- infinite-layer CoCaO2 [P4/mmm], P = 4 GPa: DFT-r2SCAN (remark: doubtful) density of states N(E) averaged over approximately E_F ± 0.2 eV 0.686 states/eV per atom, average band velocity magnitude at E_F 2.883 10⁵ m/s
- Ru5Nb2 [R-3m], constrained to the Mo2Ru5 lattice: DFT-r2SCAN density of states N(E) averaged over approximately E_F ± 0.2 eV 1.172 states/eV per atom